At the CCSD(T)-corrected RPA+rSE//r2SCAN+rVV10 level, SiMe3(NMe2) adsorbed on α-cristobalite SiO2(101) with 4.9 Si-CH3 per nm² (associative (non-dissociative) adsorption at 0.61 nm⁻²) (remark: not checked against measurements) shows an adsorption energy (negative if bound) of -0.38 eV.
According to ωB97M-V//r2SCAN+rVV10, clean alpha-phase Al<sub>2</sub>O<sub>3</sub>(0001) substrate after PH<sub>3</sub> adsorption (associative (non-dissociative) adsorption at 0.73 nm⁻²) (remark: not checked against measurements) has an adsorption energy (negative if bound) of -0.89 eV.
According to HSE06-D3//r2SCAN+rVV10, HNEt2 adsorbed on amorphous HfO2 with 6.7 OH per nm² (associative (non-dissociative) adsorption at 0.84 nm⁻²) (remark: not checked against measurements; one small patch, and a learned potential made the glass) has an adsorption energy (negative if bound) of -1.47 eV.
At the ωB97M-V//r2SCAN+rVV10 level, SiH3(NEt2) adsorbed on Si(100)-(2×1), with one H on each dimer atom (coverage 0.85 per nm², intact) (remark: not checked against measurements) shows an adsorption energy (negative if bound) of -0.59 eV.
At the vdW-DF2 level, EtSH adsorbed on Mo(110), with half a layer of O in threefold hollows (2×1) (associative (non-dissociative) adsorption at 0.89 nm⁻²) (remark: not checked against measurements; at best metastable, as a reacted form is lower in r2SCAN+rVV10) shows an adsorption energy (negative if bound) of -0.79 eV.
At the r2SCAN+rVV10 level, hexafluorobutadiene adsorbed on bare Rh(111) (associative (non-dissociative) adsorption at 1.01 nm⁻²) (remark: this method missed its lab check) shows an adsorption energy (negative if bound) of -3.32 eV.
According to RPBE//rev-vdW-DF2, F adatom on the Ru(0001) surface with an initial F areal density of 9.8 nm⁻² (surface cell area 1.02 nm²) (remark: the same calculation in rev-vdW-DF2 missed its lab check on clean surfaces) has an adsorption energy (negative if bound) of -3.11 eV and a change in adsorption energy from the clean surface (positive if weaker) of 0.63 eV.